Ni3Ir7 (space group No. 12) | r²SCAN | unsigned on-site spin magnetic moment (Ni, w/ SOC) 0.74 μB | total spin moment (SOC included) 4.36 μB per formula unit
MnIrPdAl (space group No. 119) | r²SCAN | unsigned on-site spin magnetic moment (Mn, w/ SOC) 3.88 μB
Ba3In2PuO9 (space group P-3m1) | r2SCAN+U | unsigned on-site spin magnetic moment (Pu, w/ SOC) 1.98 μB
Ti8PdSi2Bi4 (space group No. 121) | r²SCAN | unsigned on-site spin magnetic moment (Ti, w/ SOC) 0.45 μB
Rb2HgAuI6 (space group No. 12) | r2SCAN+rVV10 | unsigned on-site spin magnetic moment (Au, w/ SOC) 0.20 μB
Sc5MnIr6 (space group No. 71) | r²SCAN | unsigned on-site spin magnetic moment (Mn, w/ SOC) 4.06 μB | unsigned on-site spin magnetic moment (Ir, w/ SOC) 0.14 μB | total spin moment (SOC included) 4.61 μB per formula unit
BaPdCm2O5 (space group No. 127) | r²SCAN | Cm spin moment magnitude (with SOC) 6.13 μB
LiNpF5 (space group No. 15) | r²SCAN | unsigned on-site spin magnetic moment (Np, w/ SOC) 2.42 μB
Nb2VAuN (space group P4/mmm) | r²SCAN | unsigned on-site spin magnetic moment (V, w/ SOC) 1.32 μB
FrCuScF6 (space group Imma) | r²SCAN | unsigned on-site spin magnetic moment (Cu, w/ SOC) 0.77 μB
Li4Fe3Sn2V3O16 (space group No. 1) | r2SCAN+U | unsigned on-site spin magnetic moment (Fe, w/ SOC) 3.97 μB
BiMnGaO5 (space group Pbam) | r2SCAN+U | unsigned on-site spin magnetic moment (Mn, w/ SOC) 2.59 μB